Simulation summary

Task: estimate the GGA-PBEsol result for the (100) surface plane of tetragonal GaIn4P5 in I-4m2 (6.1 Å thick).
Answer: electron affinity 4.8 eV

Q: What does HISS give for the (010) surface plane of monoclinic CdHg2Se3 in Cc (19.5 Å thick)?
A: The electron affinity is 4.9 eV.

Q: What does HISS give for a neutral Hf vacancy (V_Hf) (site 1 of 2) in a sheet of Hf3PtS8 (36-atom host supercell)?
A: The electron affinity is 6.8 eV.

Task: estimate the HSE result for the (11-20) surface plane of rhombohedral Al3InSb4 in R3m (6.6 Å thick).
Answer: electron affinity 4.6 eV